crystal	space group	case	functional	remark	lowest eigenvalue of the saddle-point elastic dipole tensor relative to the orientation-averaged ground state (positive for lattice expansion) [eV]	middle eigenvalue of ΔP = P<sub>saddle</sub> − ⟨P<sub>ground</sub> state⟩, with ⟨ ⟩ the average over orientations (positive for lattice expansion) [eV]	highest principal value of the activation elastic dipole tensor (saddle point minus orientation-averaged ground state, positive for expansion) [eV]
4H-silicon carbide	P6<sub>3</sub>mc	migration of the W interstitial, path: the lowest for long-range travel within one plane, charge 0	HSE06	a rival form or path lies close; not checked against measurements	-7.8	6.5	29.1
o-hafnia	Pca2<sub>1</sub>	migration of the Ca interstitial, path: the lowest for long-range travel along one line, charge +2	r2SCAN	depends on the cell's size; a rival form or path lies close; not checked against measurements	-10.4	4.9	28.6
monoclinic zirconium dioxide	P2<sub>1</sub>/c	migration of the Li interstitial, path: the lowest for long-range travel within one plane, charge +1	r2SCAN	a rival form or path lies close; not checked against measurements	-5.0	7.3	9.8
alpha-aluminum oxide	-	migration of the Ga interstitial, path: the lowest for long-range travel, charge +3	r2SCAN	a rival form or path lies close; not checked against measurements	-6.1	7.0	29.8
diamond cubic Si	Fd-3m	Co migration by the interstitial mechanism, path: the lowest for long-range travel, charge +1	HSE06	the same calculation in r2SCAN missed its lab check	1.5	2.4	3.8